LiAlGe (F-43m) by r2SCAN -> shear modulus 59 GPa, Young's modulus 134 GPa
ScSiTe (P4/nmm) by r²SCAN+D4 -> shear modulus 44 GPa, Young's modulus 109 GPa
Ga3GeO6 (Cm) by r2SCAN -> shear modulus 60 GPa, Young's modulus 159 GPa
BaNb7O9 (P4/mmm) by r2SCAN -> shear modulus 131 GPa, Young's modulus 328 GPa
In2IF2 (I4/mmm) by r²SCAN+rVV10 -> shear modulus 13.8 GPa, Young's modulus 37.3 GPa
Cs2CuSbSe4 (Fddd) by r2SCAN -> shear modulus 6 GPa, Young's modulus 16 GPa
Sb5Te4 (P-3m1) by r²SCAN+D4 -> shear modulus 13 GPa, Young's modulus 35 GPa
Na2LiTaNb2O6 (P63/mmc) by r2SCAN -> shear modulus 113 GPa, Young's modulus 277 GPa